Calculated properties

Li₂Ga₇ [R3m, No. 160], temperature: 300; HSE06; share of the heat-carrying phonons' scattering that is by four-phonon collisions at 300 K by the Boltzmann equation in HSE06 9.4 %; free path beyond which half of the heat is carried at 300 K by the Boltzmann equation in HSE06 49.3 nm
AlCrO₃ [R-3, No. 148], temperature: 300; HSE06; share of the heat-carrying phonons' scattering that is by four-phonon collisions at 300 K by the Boltzmann equation in HSE06 2.1 %; free path beyond which half of the heat is carried at 300 K by the Boltzmann equation in HSE06 75.4 nm
ZrMoN₂ [P6₃/mmc, No. 194], temperature: 300; HSE06; share of the heat-carrying phonons' scattering that is by four-phonon collisions at 300 K by the Boltzmann equation in HSE06 6.1 %; free path beyond which half of the heat is carried at 300 K by the Boltzmann equation in HSE06 48.4 nm
Ca₂NiWO₆ [P2₁/c, No. 14], temperature: 300; HSE06; share of the heat-carrying phonons' scattering that is by four-phonon collisions at 300 K by the Boltzmann equation in HSE06 6.3 %; free path beyond which half of the heat is carried at 300 K by the Boltzmann equation in HSE06 31.4 nm